formula; symmetry; functional; frequency of the lowest Γ-point optical mode (negative values denote imaginary frequencies) [cm-1]
AlBN2; P3m1; PET-OMAD-S (machine-learned potential); 157.1